[LAK on r2SCAN geometries] non-crystalline In-Zn oxide of metal composition In:Zn = 2:1, H atom (neighbours Zn at 1.80 Å (which has 3 O), In at 1.92 Å (4 O), Zn at 2.15 Å (4 O); nearest O at 2.60 and 2.73 Å) at an O vacancy holding one H (charge -1; as H on metal; the missing O was bonded to 2 In and 2 Zn; nearest metals Zn at 1.8 Å, In at 1.8 Å, Zn at 2.3 Å, In at 2.3 Å and Zn at 3.3 Å) (remark: such values missed their lab check, which had only other elements; a learned potential made the glass; the structure isn't a minimum in HSE06; it may ionize in a larger cell; metals trap two of the electrons, and in HSE06 such forms are almost never as stable as charge +1): quadrupolar coupling C_Q(²H) = 0.050 MHz, asymmetry parameter of the nuclear quadrupole interaction = 0.44
[r2SCAN+rVV10] P21/c monoclinic Hf0.5Zr0.5O2 with cation-site Ta (12.5%) and anion-site N (6.25%), no applied stress, one SQS realization with cell contents Hf14Zr14Ta4O60N4 (remark: not checked against measurements): pseudocubic short-axis length = 5.096 Å, middle pseudocubic lattice parameter = 5.176 Å, length of the longest pseudocubic cell edge = 5.281 Å
[HISS] O vacancy with added H and F near the interface of orthorhombic Hf0.5Zr0.5O2(100) on amorphous SiO2, 0.7 Å from interface 1, on the orthorhombic Hf0.5Zr0.5O2 side (remark: one site in one model; a metastable level in HSE06; the same calculation in HSE06 missed its lab check): ε(+2/+1) − E_VBM (orthorhombic Hf0.5Zr0.5O2) = 6.00 eV, ε(-1/-2) − E_VBM (orthorhombic Hf0.5Zr0.5O2) = 6.00 eV
[HISS] diamond cubic elemental silicon, pair made of a substitutional gold atom and a substitutional gallium atom, overall spin moment 1 μB when the defect charge is +1, 2 μB when it is 0 (remark: the spin is unsure; the carrier changes its orbital on the way; such barriers missed their lab check, and real ones can be far lower): Marcus barrier height for hole trapping at the defect with charge 0 = 0.04 eV
[r2SCAN meta-GGA] rutile TiO2 [P42/mnm], Pd on Ti's site, charge 0 (remark: such values missed their lab check, which had only other elements): initial-state Ti 2p core-level shift (CLS) in binding energy vs. pristine bulk, mean over 2 atoms 3.0 Å from the defect centre = -0.05 eV, initial-state Ti 2p core-level shift (CLS) in binding energy vs. pristine bulk, mean over 2 atoms 3.6 Å from the defect centre = -0.06 eV
[r2SCAN molecular dynamics] AlF3 (aluminum trifluoride), F primary knock-on atom (PKA), α-AlF3 (PKA with 2 bonded Al), 176 atoms, 0 K, recoil ~3° off [10-10], angle to closest bond 49°, closest approach of the path 0.3 Å to the F atom 5.0 Å ahead (remark: not checked against measurements): stored energy of the relaxed damage for a recoil energy of 29.7 eV = 5.39 eV
[r2SCAN+rVV10] OH-covered monoclinic HfO2(-111) (2.3 terminal OH nm⁻², 2.3 bridging OH nm⁻²), gain peak (mostly the C-H stretch of CH3 bonded to C) in the infrared difference spectrum (after less before, reacting groups only, field normal to the surface, 20 cm-1 line width) of the step O-H* + AlEt3 → O-AlEt2* + C2H6, A_cell = 1.3 nm² (remark: not checked against measurements; the product may have lower forms): IR intensity gain per cell, expressed as a single line of equal peak height = 39 km/mol
[ωB97M-V/SMD//B3LYP-D4] aqueous-phase scission of the Si-O linkage by H3PO4 in the Si(CH3)(OH)2-OSiH3 cluster representing a low-κ SiCOH dielectric, 4 additional explicit water molecules, 1 M etchant, associative pathway, not the lowest path found (remark: this method missed its lab check): Gibbs free energy barrier at 25 °C (largest rise from the reactants or any preceding minimum) = 89.1 kJ mol⁻¹
[RPBE] Al6Re [Cmcm], pair made of a nitrogen interstitial defect and a rhenium-site vacancy (remark: not checked against measurements): ΔEf relative to the most stable N site (Al-rich limit set by E_f = 0 for a native defect) = 0.00 eV, ΔEf relative to the most stable N site (Re-rich limit set by E_f = 0 for a native defect) = 2.38 eV, defect formation energy relative to the lowest-energy N site, with chemical potentials halfway between their extremes = 1.11 eV
[r2SCAN meta-GGA] MoSi2 (moly disilicide) [I4/mmm], cleavage along a (001) plane doped with C at Si sites, C11b-type structure, C coverage 2.44 nm⁻² (1 per 4 in-plane primitive cells), neutral supercell, cut across a 1.33 Å interplanar gap, both faces Si-terminated: rigid-body separation energy E_sep at a crack opening of 2.2 Å = 3.991 J/m^2, ideal work of separation (rigid, fully separated) = 4.281 J/m^2
[GGA-PBEsol] amorphous InGaZnO4 surface model (OH coverage = 6.9 nm⁻²), band of the twist of SiH2 bonded to two O (mixed with the bend of OH bonded to two Zn; one mode per cell) at the reacting site after the step O-H* + O-SiH2(NHtBu)* → (O)2SiH2* + tBuNH2 (earlier: SiH2(NHtBu)2 binds at O-H and loses NHtBu as tBuNH2), A_cell = 1.2 nm² (remark: not checked against measurements; one small patch, and a learned potential made the glass; the product may have lower forms; rough, from few k-points): per-cell infrared absorption intensity summed over x and y in the surface plane = 22 km/mol
[RPBE] AlN (aluminium nitride) [P63mc], ordered Sb-for-N substitution (1 per 8 N sites), hexagonal wurtzite, P3m1-symmetric Al8N7Sb cell with no net charge, shear deformation in the (10-10)[-12-10] system, otherwise stress-free (remark: not checked against measurements; earlier instabilities weren't tested): theoretical shear strength at the first true-stress peak = 8.36 GPa, engineering shear strain γm corresponding to the stress maximum = 16.2 %, ideal shear strength change (τ_alloy − τ_host)/τ_host = -53.5 %
[r2SCAN meta-GGA] 4H-carborundum, pair made of a substitutional vanadium impurity at the silicon site and a native carbon interstitial, energetically preferred configuration in each charge state (remark: the spin is unsure; not checked against measurements): lowest of the three principal elastic dipole components, charge +1, Fermi level pinned to the VBM (positive = lattice dilation) = 16.9 eV, middle of the three eigenvalues of the elastic dipole P, charge state q = +1, Fermi level pinned at the VBM, P > 0 for expansion = 16.9 eV, largest elastic dipole eigenvalue at charge +1, Fermi energy at the valence-band maximum (positive if the lattice expands) = 20.3 eV
[r2SCAN on r2SCAN+rVV10 geometries] hydroxylated α-Al2O3(0001), with 15.3 bridging OH per nm², N atom (bonded to 3 C and Al) of intact adsorbed AlH3(NEtMe2), coverage 0.73 per nm²: ground-state QTAIM charge of N = -1.21 e, Bader atomic charge q(N) in the core-hole final state, hole charge counted = -1.19 e, adsorbate Bader electron gain in the core-hole state (overstates charge transfer) = 0.09
[G0W0@ωB97X-D3(BJ)//ωB97X-D3(BJ)] gaseous 1-C6H12, name: 1-hexene: binding energy of occupied level 1, counted from the highest, with levels of like energy grouped = 9.8 eV, binding energy of occupied level 2, counted from the highest, with levels of like energy grouped = 11.8 eV, binding energy of occupied level 3, counted from the highest, with levels of like energy grouped = 12.1 eV, binding energy of occupied level 4, counted from the highest, with levels of like energy grouped = 12.4 eV, binding energy of occupied level 5, counted from the highest, with levels of like energy grouped = 13.0 eV, binding energy of occupied level 6, counted from the highest, with levels of like energy grouped = 13.5 eV
[r2SCAN meta-GGA] amorphous In-Ga-Zn oxide (In:Ga:Zn = 5:1:3), Ga atom (bonded to 4 O; 2.74 Å from the defect) at interstitial H (charge -1; as a hydroxyl; nearest metals Zn at 2.6 Å, Zn at 2.6 Å, In at 2.6 Å, In at 2.6 Å and Ga at 2.7 Å) (remark: not checked against measurements; a learned potential made the glass; metals trap two of the electrons, and in HSE06 such forms are almost never as stable as charge +1; includes a lasting rearrangement of the glass; without the cell's charged background, about 0.2 eV higher per unit of positive charge; with the core hole its sign may differ): initial-state Ga 1s core-level binding energy shift relative to the Ga average in the defect-free film = -0.10 eV, ΔEB(Ga 1s, initial state) with respect to the same site in the defect-free cell = -0.05 eV
[optB86b-vdW] stack of α-In2Se3 (fourfold side up), α-In2Se3 (fourfold side down) and α-In2Se3 (fourfold side down) (bottom to top) in AcBbA CaAbC BcCaB stacking, atomic planes listed from the bottom, A/B/C for anions and a/b/c for cations (remark: not checked against measurements; rough, as the gap is nearly or fully closed): VBM energy with the top-side vacuum level set to zero = -6.442 eV, E_CBM − E_vac (top side) = -6.519 eV
[r2SCAN-D4/SMD//B3LYP-D4] acetic acid-assisted hydrolysis of the Si-N bond of Si(NHSiH3)2F-NHSiH3 (a cluster model of silicon nitride) in aqueous solution, 3 additional explicit water molecules, 1 M etchant, associative pathway, not the lowest path found (remark: this method missed its lab check; ωB97M-V's Si-N barriers are far below those from measured etch rates): Gibbs free energy barrier at 25 °C (largest rise from the reactants or any preceding minimum) = 49.2 kJ mol⁻¹
[HSE06 ΔSCF on r2SCAN geometries] amorphous indium gallium zinc oxide with an atomic ratio of In:Ga:Zn = 1:3:2, Ga atom (with a share of the trapped electrons; neighbours O at 1.90, 1.91 and 1.96 Å; nearest metal Zn at 2.43 Å; 1.75 Å from the defect) at an O vacancy with one H 3.9 Å away (charge -1; as H on metal; the missing O was bonded to 2 Ga and 1 Zn; the metals nearest to the vacant site are Zn at 1.2 Å, Ga at 1.8 Å, Ga at 2.2 Å, Zn at 3.1 Å and Zn at 3.6 Å) (remark: not checked against measurements; a learned potential made the glass; metals trap two of the electrons, and in HSE06 such forms are almost never as stable as charge +1; includes a lasting rearrangement of the glass; without the cell's charged background, about 0.2 eV higher per unit of positive charge): Ga 2p core-level shift (CLS) from the mean Ga binding energy in the pristine film = -0.51 eV
[PBEsol ΔSCF on r2SCAN+rVV10 geometries] adsorbate-free Cu(111), Al atom (in C4H10AlO; bonded to O and C, and to 3 Cu of the surface) of the adsorbed product of the step AlMe2(OiPr) → AlMe(OiPr)* + Me*, coverage = 1.14/nm2 (remark: not checked against measurements; the product may have lower forms): core-level Al 2p3/2 binding-energy shift (relative to Al bonded to O and 2 C in gaseous AlMe2(OiPr), after adding the adsorbate-free surface's work function) = -1.59 eV
[HSE06 on r2SCAN+rVV10 geometries] wurtzite GaN with Sr on 25% of the cation sites and Hf on 25% of the cation sites, stress-free, one quasi-random Ga24Sr12Hf12N48 cell, lowest unconstrained path found for polarization reversal in 48 formula units (remark: not checked against measurements; the saddle is unconfirmed): polarization reversal barrier = 36.9 meV per formula unit
[RPBE//rev-vdW-DF2] SiH3Cl adsorbed on Si-terminated PtSi(011) (axes b < a < c) precovered with 3.8 CH2CHCH2 per nm², lateral cell area: 1.58 nm² (remark: the same calculation in rev-vdW-DF2 missed its lab check on clean surfaces): adsorption energy E_ads (negative = bound) = 0.24 eV, coverage-induced change in adsorption energy from the clean surface (positive if weaker) = 0.06 eV
[rev-vdW-DF2] low-cristobalite SiO2(101) (single-silanol coverage: 4.9 nm⁻²), band of the Mo-O stretch of O bonded to Mo (mixed with the Si-O stretch of O bonded to Mo and Si; the lower in wavenumber of 2 such; one mode per cell) at the reacting site after the step O-MoOCl3* + H → O-MoOCl2* + HCl (earlier: MoOCl4 binds at O-H and loses Cl as HCl), A_cell = 1.6 nm² (remark: the product may have lower forms): average length of the bonds undergoing the stretching vibration = 1.672 Å
[harmonic transition-state theory on rev-vdW-DF2] reaction RuCp2* → Ru(cyclo[CCHCHCHCH])(Cp)* + H* on Ru(10-15) precovered with 8.9 O per nm², lateral cell area: 1.69 nm² (remark: this method missed its lab check on clean surfaces' barriers; the layer has a lower arrangement that the search missed; the layer rearranges into a higher form than its reference, and a lower one may exist; the search may have missed a lower arrangement of the layer; may be too fast, as any rise to the separated fragments isn't counted): log10(reaction probability per collision from the gas) at 300 °C, site blocking by the layer ignored = 0.0